We ran DFT-r2SCAN on Ta2CoB3 [P6/mmm] and found that its volume is 10.2 Å³ per atom.